Task: estimate the MACE-MPA-0 (machine-learned potential) result for indium antimonide (In4Sb) [P-3m1, #164].
Answer: highest zone-centre vibration of the computed cell 82.97 cm⁻¹

Q: What does SevenNet-l3i5 (machine-learned potential) give for cadmium nickel tin nitride (CdNiSn2N4) [I-4, #82] ((1+1) SL)?
A: The volume is 15 Å³/atom.

Task: estimate the PBEsol result for TaZrInGa intermetallic [P4mm, #99].
Answer: energy of formation -0.2 eV/atom

Q: What does r2SCAN give for Hf3Zr3Ru4Ir2 intermetallic [P4/mmm, #123] ((1+1) SL)?
A: The density of states within about 0.4 eV of the Fermi level is 0.538 states/eV per atom.

Task: estimate the HSE06 result for Zr2SnPt [C2/m] (2 + 2 superlattice).
Answer: density of states within about 0.4 eV of the Fermi level 0.520 states/eV per atom

Task: estimate the r2SCAN result for PbFCl-type NdSF.
Answer: calculated band gap 1.3 eV
As measured, it has an optical gap of 2.6 eV (tetragonal, PbFCl type, diffuse reflectance).

Q: What does r2SCAN give for Ir4GaSn2Pb intermetallic [P-6m2, #187] ((2+2) SL)?
A: The density of states within about 0.4 eV of the Fermi level is 0.442 states/eV per atom.

Q: What does PBEsol+DMFT give for MnMoCo2Ni4 intermetallic [P4/mmm, #123] ((1+1) SL)?
A: The largest lasting moment of a d shell in the paramagnet is 3.381 μB and the largest instantaneous moment of a d shell is 3.572 μB.

Q: What does MGGAC give for ordered Hg0.5Cd0.5Se [I-42d, #122]?
A: The hole mass (harmonic mean over directions) is 0.231 m_e.

Task: estimate the SG4 result for titanium dioxide [I41/amd, #141] (remark: doubtful).
Answer: hole mass (harmonic mean over directions) 1.308 m_e
In the lab, TiO2 (anatase, I41/amd) shows a hole mass of 0.8 m_e (298 K).

Task: estimate the RPA@PBEsol result for TaMnNi2 intermetallic [I4/mmm, #139] (remark: doubtful: it includes the strain energy of another functional's geometry).
Answer: energy of formation -0.2 eV/atom

Task: estimate the PBEsol result for ordered Al0.5Ga0.5N [P-4m2, #115] ((2+2) SL).
Answer: density 4.743 g/cm³, mean distance to the nearest neighbour 1.914 Å, lattice constant a 3.141 Å, lattice constant c 8.851 Å, mean distance from Ga to its 4 nearest neighbours 1.943 Å and mean distance from Al to its 4 nearest neighbours 1.899 Å